Computed values

We ran GW (G0W0 from HSE06) on rhombohedral BP [R-3m] and found that its computed Eg is 1.71 eV. In experiments on BP (F-43m), the band gap is 2.0 eV (298 K).
When monoclinic Cd2Si2AsP3 [C2] is calculated with PET-MAD-S 1.6 (machine-learned potential), the bulk modulus is 74 GPa.
When orthorhombic Fe3PtCo2 [Cmmm] is calculated with DFT (PBEsol), the cell length a is 3.635 angstrom, the lattice constant b is 10.83 angstrom, the lattice constant c is 3.570 angstrom, the crystallographic density Dx is 11.35 g/cm³ and the ⟨dNN⟩ is 2.495 angstrom.
We ran r2SCAN+D4 on hexagonal Au2GaAlO4 [P-6m2] and found that its volume is 11.5 Å3/atom.